DFT results

MnFe3Se4 (P-42m) was studied in r²SCAN (remark: doubtful: the average over energy may be far from the value at the Fermi level itself, and can even change the other way), where its density of states within about 0.4 eV of the Fermi level equals 0.495 states/eV per atom and its spin polarisation near the Fermi level equals 11.30 %. Within optB86b-vdW, a neutral C interstitial defect in tetragonal Ir3Pt (I4/mmm, no. 139) (32-atom simulation cell) is found to have a density of states within about 0.4 eV of the Fermi level of 1.099 states/eV per atom. Y2PtNi3Si4 (P-4m2) was studied in r²SCAN, where its density of states within about 0.4 eV of the Fermi level equals 0.442 states/eV per atom. Within vdW-DF3-opt1, Zn substituting for Mg in Mg2WRh3 (P4/mmm) (1 in 8) is found to have a density of states within about 0.4 eV of the Fermi level of 0.617 states/eV per atom.